Calculations on a sheet of Al2Si2P3Br3 (space group P31m) (1 layer) with PET-OMAD-S+D3(BJ) (machine-learned potential) yield a cleaving energy of 0.4 J m-2.

Calculations on a sheet of HfPt3Se8 (space group C2/m) (2 layers) with r2SCAN+D3(BJ) yield a cleaving energy of 0.3 J m-2.

With rVV10, we obtain for a sheet of Ta2W3S10 (space group Cm) (1 layer) a cleaving energy of 0.5 J m-2.

With r2SCAN+D3(BJ), we obtain for a nanosheet of HfPt4S4Se6 (space group C2/m) (layer count 2) a cleaving energy of 0.4 J m-2.

Calculations on a nanosheet of TaPdTe2 (space group P21/c) (layer count 2) with r2SCAN+D3(BJ) yield a cleaving energy of 0.5 J m-2.

With r2SCAN+D3(BJ), we obtain for a nanosheet of PbCdBr2I2 (space group C2/m) (1L) a cleaving energy of 0.2 J m-2.

With rev-vdW-DF2, we obtain for a nanosheet of WMoO6 (space group Pm) (layer count 2) a cleaving energy of 0.3 J m-2.

With r2SCAN+D3(BJ), we obtain for a nanosheet of CuBi (space group Pmma) (1L) a cleaving energy of 0.6 J m-2.

Calculations on a sheet of ScOBr (space group Pmmn) (1 layer) with SevenNet-l3i5+D3(BJ) (machine-learned potential) yield a cleaving energy of 0.2 J m-2.

With rVV10, we obtain for a nanosheet of P2WO8 (space group P-3m1) (layer count 2) a cleaving energy of 0.8 J m-2.

Calculations on a nanosheet of Pt2SSe2Te (space group P21) (layer count 4) with rVV10 yield a cleaving energy of 0.5 J m-2.

With r2SCAN+D3(BJ), we obtain for a nanosheet of Sb2S3 (space group P21/c) (1L) a cleaving energy of 0.3 J m-2.

With r2SCAN+rVV10, we obtain for a nanosheet of FePd2O6 (space group P-31m) (1L) (remark: doubtful) a cleaving energy of 0.5 J m-2.

With PET-OMAD-S+D3(BJ) (machine-learned potential), we obtain for a nanosheet of HfTeSe4 (space group P2/m) (1L) a cleaving energy of 0.6 J m-2.

Calculations on a sheet of InAlSe3 (space group R3m) (2 layers) with PET-OMAD-S+D3(BJ) (machine-learned potential) yield a cleaving energy of 0.6 J m-2.

With r2SCAN+D3(BJ), we obtain for a nanosheet of TeO3 (space group C2/m) (layer count 3) a cleaving energy of 0.3 J m-2.